First-principles data

Within DFT (r2SCAN), KAgO in #139 (temperature: 300 K) is found to have a cubic anharmonic force as a percentage of the harmonic force at classical thermal displacements of 24, a percentage contribution of four-phonon processes to the scattering of heat-carrying phonons of 9 and an off-diagonal contribution to lattice thermal conductivity in percent of 6.

Within r2SCAN+U, MnInGaO₄ in #74 (temperature: 300 K) is found to have a cubic anharmonic force as a percentage of the harmonic force at classical thermal displacements of 18, a percentage contribution of four-phonon processes to the scattering of heat-carrying phonons of 5 and an off-diagonal contribution to lattice thermal conductivity in percent of 2.

Mn2PdO6 in C2/m (at 600 K) was studied in r2SCAN+U+rVV10, where its cubic anharmonic force as a percentage of the harmonic force at classical thermal displacements equals 18, its percentage contribution of four-phonon processes to the scattering of heat-carrying phonons equals 7 and its off-diagonal contribution to lattice thermal conductivity in percent equals 1.

SrMgSe₂ in #166 (temperature: 600 K) was studied in r2SCAN+rVV10, where its cubic anharmonic force as a percentage of the harmonic force at classical thermal displacements equals 27, its percentage contribution of four-phonon processes to the scattering of heat-carrying phonons equals 20 and its off-diagonal contribution to lattice thermal conductivity in percent equals 12.

WMoTe₂Se₂ in #156 (temperature: 600 K) was studied in r2SCAN+rVV10, where its cubic anharmonic force as a percentage of the harmonic force at classical thermal displacements equals 19, its percentage contribution of four-phonon processes to the scattering of heat-carrying phonons equals 5 and its off-diagonal contribution to lattice thermal conductivity in percent equals 0.00.

Ag₂PdCr₂S₆ in #12 (temperature: 300 K) was studied in DFT (r2SCAN), where its cubic anharmonic force as a percentage of the harmonic force at classical thermal displacements equals 17, its percentage contribution of four-phonon processes to the scattering of heat-carrying phonons equals 17 and its off-diagonal contribution to lattice thermal conductivity in percent equals 2.

Within DFT (r2SCAN), ZrGe₂ in #63 (temperature: 600 K) is found to have a cubic anharmonic force as a percentage of the harmonic force at classical thermal displacements of 21, a percentage contribution of four-phonon processes to the scattering of heat-carrying phonons of 17 and an off-diagonal contribution to lattice thermal conductivity in percent of 4.

Within r2SCAN+U, BaMn2O4 in P21/m (at 300 K) is found to have a cubic anharmonic force as a percentage of the harmonic force at classical thermal displacements of 16, a percentage contribution of four-phonon processes to the scattering of heat-carrying phonons of 10 and an off-diagonal contribution to lattice thermal conductivity in percent of 8.